DFT results

amorphous SiO2 with 4.1×10¹⁴ OH/cm², MoO2Cl2 adsorbed on a full inhibitor layer of (dimethylamino)trimethylsilane (bound by SiMe3(NMe2) + H* → SiC3H9* + C2H7N; 2.8 per nm²), less one molecule per cell,, slab cell with a surface area of 1.45 nm² | transition-state theory on ωB97M-V//r²SCAN+rVV10 (remark: not checked against measurements; one patch of a glass that a learned potential made; the slab has a lower form; with estimated vibrations) | log10 of the molecular desorption rate constant in s⁻¹ at 250 °C: 12.4